Crystal & System & Functional & Remark & Result \\
\hline
a shorted capacitor of tetragonal (P4mm) PbZr0.5Ti0.5O3 (001) between Al(001) electrodes & 16 cation planes thick, ending in (Zr,Ti)O2 below and PbO above, ordered alloy, fcc Al strained to fit the film, abrupt single-domain model, polarized toward the top interface, planes counted from the interface that the polarization points away from & r²SCAN+rVV10 & not checked against measurements; an electrode reconstructed & mean cation Bader charge q$_{Bader}$ in cation plane 13 2.45 e; mean cation Bader charge q$_{Bader}$ in cation plane 14 1.39 e; mean cation Bader charge q$_{Bader}$ in cation plane 15 2.47 e; mean cation Bader charge q$_{Bader}$ in cation plane 16 0.50 e \\
a shorted capacitor of tetragonal (P4mm) PbZr0.5Ti0.5O3 (001) between Ni(001) electrodes & 17 cation planes thick, ending in PbO, ordered alloy, fcc Ni strained to fit the film, single domain, planes counted from the interface that the polarization points away from & r²SCAN+rVV10 & not checked against measurements; an interface reacted & mean cation Bader charge q$_{Bader}$ in cation plane 13 1.40 e; mean cation Bader charge q$_{Bader}$ in cation plane 14 2.45 e; mean cation Bader charge q$_{Bader}$ in cation plane 15 1.40 e; mean cation Bader charge q$_{Bader}$ in cation plane 16 2.45 e; mean cation Bader charge q$_{Bader}$ in cation plane 17 0.89 e \\